DFT results

1. NbMoSe4 (P-6m2), (0001) biaxial strain, ε = -2.4%: rev-vdW-DF2 lattice parameter a 3.295 angstrom, cell parameter along the c axis 13.02 angstrom, density ρ 6.844 g cm⁻³, average nearest-neighbor distance ⟨dNN⟩ 2.558 angstrom, smallest first-neighbour distance of selenium 2.537 angstrom, longest Se–neighbour distance in the first coordination sphere 2.579 angstrom
2. SrCuHfO4 (I4mm), pressurized to 5 GPa: DFT (PBEsol) ΔV/V0 -3.058 %
3. In5AlP2As4 (Pm): PET-MAD-S 1.6 (machine-learned potential) bulk elastic modulus 61 GPa
4. GaLuO3 (R3): MACE-MPA-0 (machine-learned potential) VRH shear modulus G 63.65 GPa, Young's modulus (Voigt–Reuss–Hill average) 165.1 GPa, elastic stiffness constant C11 289.5 GPa, elastic stiffness constant C12 114.5 GPa, elastic stiffness constant C13 63.68 GPa, elastic stiffness constant C33 194.8 GPa
5. Na2TaNbO6 (Pmm2): DFT (PBEsol) atomic volume 12.3 Å3/atom
6. YAlS3 (R-3c): GW (G₀W₀@PBE) calculated smallest direct gap 2.482 eV
7. GaBAs2 (R3m), (10-10) biaxial strain, ε = +1%: CHGNet 0.3.0 (machine-learned potential) strain energy 1.195 meV per atom, ⟨σ∥⟩ (tension positive) 0.965 GPa
8. In5AlAs6 (P3m1): PET-MAD-S 1.6+D3(BJ) (machine-learned potential) atomic volume 27.0 Å3/atom
9. TiSnSe4 (P3m1), P3m1-ordered, unlike-pair fraction 50%: hybrid DFT (HSE06) (remark: doubtful: it includes the strain energy of another functional's geometry) relative energy vs. the P3m1 ordering with 0% heteroatomic pairs 30.17 meV per atom
10. YRu3Si2 (P6/mmm), (10-10) biaxial strain, ε = -3%: DFT (PBEsol) atomic volume 15.3 Å3/atom
11. PbBe2Ge2 (P4/nmm), +1.5% uniaxial strain along [100]: DFT (PBEsol) (remark: doubtful: the k-mesh, or the interpolation on it, may be too coarse) electronic density of states near the Fermi level (within about 0.2 eV) 0.222 states/eV per atom
12. In2GaAlN4 (Pm), under uniaxial strain of +2% in the [001] direction, other dimensions fixed: GFN1-xTB (tight binding) strain energy 2.458 meV per atom, uniaxial stress (tension positive) 2.584 GPa
13. TiWO5 (Pm): PET-OMat-S (machine-learned potential) atomic volume 13.4 Å3/atom
14. LiMnF3 (R-3), -1% biaxial strain in the (11-20) plane: DFT (PBEsol) maximum local spin moment 4.073 μ_B, strain energy 0.646 meV per atom, ⟨σ∥⟩ (tension positive) -0.880 GPa
15. Sn2Pt3Se10 (P-3m1): PBE+D3(BJ) atomic volume 22.0 Å3/atom
16. CuAlCr4S8 (F-43m): DFT (PBE) atomic volume 17.7 Å3/atom
17. GaAlNP (Pmc2_1): DFT (PBEsol) bulk elastic modulus 122 GPa
18. TiTaSi4 (F222), +3% axial strain in the [100] direction: DFT (PBEsol) atomic volume 14.4 Å3/atom
19. Mg3NAs (Pnma): PW91 hole conductivity effective mass (directional harmonic mean) 0.219 m_0
20. WSSe, free-standing 2D crystal: DFT (r2SCAN) (remark: doubtful) hole conductivity effective mass (directional harmonic mean) 0.434 m_0
21. GeTe, sheet: RPBE effective mass of electrons 0.10 m_0
22. WMoN2 (P-6m2), (0001) biaxial strain, ε = +1.2%: DFT (PBEsol) atomic volume 10.0 Å3/atom
23. ceria (CeO2) (Fm-3m), +0.5% biaxial strain in the (001) plane: DFT (PBEsol) (remark: doubtful: the differences between the cells may be largely numerical noise or rounding) static dielectric constant ε0 29.1; vs experiment: unstrained CeO2 (Fm-3m): static permittivity 26 (bulk)
24. Cs6AuCuO2 (P-6m2), under biaxial strain of +1% in the (0001) plane, other dimensions fixed: DFT (PBEsol) average nearest-neighbor distance ⟨dNN⟩ 2.993 angstrom, smallest first-neighbour distance of cesium 2.764 angstrom, longest Cs–neighbour distance in the first coordination sphere 2.764 angstrom